Computed values

compound  case  theory  average bond distance between V and the carboxyl O of the ligand [Å]  average V–O distance to the oxo ligands [Å]  mean V–OH bond distance [Å]  mean V–O(aqua) distance [Å]  nHB donated to outer-shell waters  number of H-bonds accepted from outer-shell waters
aqueous [VO(C2H3O2)(OH)2(H2O)] complex  octahedral, singlet, ligand bound by 2 carboxyl O; ligand, in any protonation state: acetate  B3LYP-D4/C-PCM with 12 explicit outer waters  2.119  1.576  1.781  2.380  4  5